First-principles data

Crystal & Symmetry & System & Functional & Remark & Result \\
\hline
Zn-substituted GaN (P63mc, Ga-site dopant fraction 6.25%, dopant concentration 2.7×10²¹ cm⁻³) & - & periodically doped with neutral impurities, r2SCAN cell parameters from before doping, excluding SOC & LAK on r2SCAN geometries & not checked against measurements & scattering potential of the dopant for valence band holes (product of cell volume and r.m.s. matrix element, wave vector change 0.61 Å⁻¹, 0.17 eV from the band edge) 39 eV Å³ \\
α-Si3N4 & P31c & interstitial Ar & HSE & the carriers may be the host's own; a lower state may be missing; a charge may not be stable; this method missed its lab check & lowest stable charge state -2 e \\
Ir & Fm-3m & N migration by the interstitial mechanism, at the highest saddle for diffusion in three dimensions, N next to 3 Ir & r²SCAN & - & minimum N-Ir distance 1.86 Å; N offset from the nearest ideal Ir position 1.62 Å; N jump distance 1.67 Å \\
amorphous phase of In-Ga-Zn-O with 2:1:1 cation stoichiometry & - & Zn atom (bonded to 4 O at 1.91 to 2.03 Å), non-defective cell, melt-quench realization 2 & HSE06 on r2SCAN geometries & such values missed their lab check; a learned potential made the glass & ⁶⁷Zn NQCC (C_Q) 24.7 MHz \\
baddeleyite (zirconia) & - & interstitial oxygen (O$_{\mathrm{i}}$), charge -1, spin 1/2, about C1 symmetry, nucleus: Zr with 7 O at 2.06 to 2.29 Å, 3.19 Å from the atom with the most spin & HSE & this charge is never the stable one; the isotropic part is numerically unsure by about 3 MHz; the isotropic part lacks core polarization & a$_{iso}$(⁹¹Zr) 6.40 MHz \\
electron-impact fragmentation of C$_4$F$_{10}$ gas into a rearranged CF$_3$CFCF$_2$CF$_3$⁺ cation and the atomic anion F⁻ & - & parent molecule: decafluorobutane & PBE0-D3(BJ)//ωB97X-D3(BJ) & not checked against measurements & 0 K thermochemical threshold energy 11.00 eV \\
gas-phase reaction Si(CH3)3(OCH(CH2N(CH3)2)(CH3)) → CH3N(CH3)CH2CHCH2 + Si(CH3)3(OH) & - & - & optB88-vdW//PBE0-D3(BJ) & the same calculation in ωB97M-V missed its lab check on main-group barriers & activation enthalpy of an individual reaction step at 298 K 226.9 kJ mol⁻¹ \\
Si(110) surface with each topmost Si atom bonded to one H atom & - & etch step (*Si)(*SiH)2SiH + H(g) → (*SiH)2SiH2 + *Si• (H• breaking the Si-Si back bond), periodic slab with a lateral area of 1.25 nm² & RPBE//r2SCAN+rVV10 & not checked against measurements & energy of the product state with respect to the non-interacting reactants -0.88 eV \\